crystal; space group; system; functional; remark; result
B-Ta2O5; -; substitutional Cu impurity at the Ta site; r2SCAN with HSE06 band edges; "the carriers may be the host's own; a charge may not be stable; a further charge may be stable; this method missed its lab check"; most positive stable charge state 4 e
cubic NiAl; Pm-3m, cubic; sulfur trapped by the aluminum vacancy; r²SCAN; "not checked against measurements; the lone vacancy reconstructs, with one Ni atom moved from its own site to a site of Al"; "base-10 logarithm of the number of vacancies per host atom needed to bind half of the sulfur atoms at 100 °C -51.6; base-10 logarithm of the number of vacancies per host atom needed to bind half of the sulfur atoms at 400 °C -28.7; base-10 logarithm of the number of vacancies per host atom needed to bind half of the sulfur atoms at 800 °C -18.1"
CH2C(ads) → CH2(ads) + C(ads) on Si-terminated CoSi2(111); -; -; optB88-vdW//rev-vdW-DF2; "not checked against measurements; the surface itself rearranges"; ΔE of reaction with adsorbates at infinite separation 0.86 eV
bimolecular gas-phase abstraction step OH + Zn(C2H5)2 → H2O + Zn(C2H4)(C2H5); -; -; ωB97X-D3(BJ); -; "ΔS_rxn at 298 K and 1 bar 7.8 J/(mol K); ΣZPE(products) − ΣZPE(reactants) -4.0 kJ/mol"
the gas-phase dissociative ionization e⁻ + Ti(OMe)2 → Ti(OMe)⁺ + OCH3 + 2 e⁻; -; -; PBE0-D3(BJ)//ωB97X-D3(BJ); not checked against measurements; 0 K thermochemical threshold energy 10.87 eV
reduced-density amorphous InGaZnO4 (ρ = 5.24 g cm⁻³); -; "Ga atom (bonded to 4 O; 3.18 Å from the defect) at interstitial H (charge +1; as a hydroxyl; nearest metals Zn at 2.4 Å, In at 2.6 Å, In at 2.9 Å, In at 3.1 Å and Ga at 3.2 Å)"; HSE06 on r2SCAN geometries; "such values missed their lab check; a learned potential made the glass; the sign means little, as η is near 1"; ⁷¹Ga quadrupole coupling constant (C_Q) 14.4 MHz
gaseous SnH3(vinyl); -; -; PBE0-D3(BJ); -; "d(Sn-H), centre to ligand 1.710 Å; d(Sn-C), centre to ligand 2.125 Å; IAO partial charge of the central Sn atom 0.70 e; net atomic charge of the central tin atom by Bader partitioning 1.45 e"
free-standing rutile (P42/mnm) SnO2(100) slab with 6 cation layers; -; 2×1 cell, with 2 × (O replaced by NH) on each face per 30 Å² cell; r2SCAN+rVV10; "not checked against measurements; sensitive to the arrangement of H"; "absolute vacuum-level difference between the two surfaces 1.05 eV; shift in bulk-based ionization potential from the bare-slab value (averaged over both surfaces) -1.67 eV"
the Σ33 (554)[1-10] symmetric tilt grain boundary in bcc Ta; -; -; GGA-PBEsol; not checked against measurements; separation work 4.42 J/m^2
wurtzite ZnO with Mg on 50% of the cation sites; -; (0001) film at 0% biaxial strain, one quasi-random Zn24Mg24O48 cell; LDA; not checked against measurements; "a-axis length 3.215 Å; cell parameter c 5.092 Å"
(101) surface of α-cristobalite SiO2 with 4.9 Q³ silanols/nm²; -; band of the antisymmetric N-H stretch of NH2 bonded to Hf (one mode per cell) at the reacting site after the step O-HfCl3* + NH3 → O-HfCl2(NH2)* + HCl (earlier: HfCl4 binds at O-H and loses Cl as HCl), 1.6 nm² cell; rev-vdW-DF2; the product may have lower forms; average bond length for the stretching mode 1.024 Å
bare TiN(100); -; "tricarbonyl(trimethylenemethane)ruthenium adsorbed on a full inhibitor layer of bis(dimethylamino)dimethylsilane (bound by SiMe2(NMe2)2 → SiC4H12N* + C2H6N*; 1.1 per nm²), 1.78 nm² cell"; transition-state theory on r2SCAN+rVV10; "not checked against measurements; its electronic state is in doubt; with estimated vibrations"; "Arrhenius activation energy of molecular desorption at 250 °C 0.75 eV; log10 of the frequency factor for molecular desorption in s⁻¹ at 250 °C 17.5; log10 of the molecular desorption rate constant in s⁻¹ at 150 °C 8.6; log10 of the molecular desorption rate constant in s⁻¹ at 250 °C 10.3; log10 of the molecular desorption rate constant in s⁻¹ at 350 °C 11.4"